Calculated properties

- ordered ZnS0.4Se0.2Te0.4 [Cm], Cl at the S position (Cl(S)) (site 1 of 2), 1 in 6: PBEsol computed max. energy gap near E_F 0.935 eV, computed HOMO-LUMO gap 0.000 eV
- Fe3B4 [Immm]: HSE06 computed VBM–CBM gap 0.00 eV
- NdTe3 [Cmcm], two-dimensional crystal, 1 layer: rVV10 computed VBM–CBM gap 0.00 eV
- KAuCl2 (100) [C2/m], 8.1 Å film: HISS+SOC E_vac − E_CBM 2.05 eV